DFT results

Compound, System, Theory, Remark, Result
polar orthorhombic (Pca21) HfO2 with Ti on 6.25% of the cation sites, "(001) film at +1% biaxial strain, one quasi-random Hf30Ti2O64 cell, lowest unconstrained path found for polarization reversal in 32 formula units", GGA-PBEsol, not checked against measurements; the path passes a structure below both polar states; the saddle is unconfirmed, switching barrier 12.7 meV per formula unit
dissociation step *Al(CH₃)₃F → *Al(CH₃)₂F + *CH₃ on the (110) facet of RuAl terminated by both Al and Ru, -, harmonic transition-state theory on RPBE//rev-vdW-DF2, a bond is so stretched that an adsorbate may be little more than its pieces, log10 of the forward rate constant in s⁻¹ (200 °C) 12.7; log10 of the forward rate constant in s⁻¹ (300 °C) 12.8; log10 of the forward rate constant in s⁻¹ (400 °C) 12.9
hexagonal BN, "substitutional Al on the B site next to substitutional C on the B site, at the measured lattice, charge 0, spin 1/2, about C1 symmetry, nucleus: B with 3 N at 1.43 to 1.44 Å, 2.47 Å from the atom with the most spin", PBEsol on HSE06 geometries, -, isotropic ¹¹B hyperfine coupling a 1.86 MHz; axial ¹¹B hyperfine coupling b (A∥ = a + 2b) 2.14 MHz; quadrupole coupling eQVzz/h of ¹¹B 3.21 MHz; net spin on the atom (in its Voronoi cell) 0.035 electrons
initially clean Cu(111) surface with O at a coverage of 1.5 × 10¹⁴ cm⁻², "recoil ejection of Cu from the surface, Cu given 6.243 eV along the outward surface normal, 9 Cu-Cu and 1 Cu-O bonds to the rest of the surface, Δz = 1.09 Å below the highest atom, 0.66 nm² cell, 0 K, single run", r2SCAN molecular dynamics, -, greatest force pulling the Cu back 1.89 eV/Å; rise of the Cu at the greatest force 2.08 Å; angle of its flight from the normal (as the Cu comes clear) 41 degrees; kinetic energy of its lateral motion (as the Cu comes clear) 0.14 eV; kinetic energy of the slab (as the Cu comes clear) 0.34 eV; largest displacement in the slab (as the Cu comes clear) 1.05 Å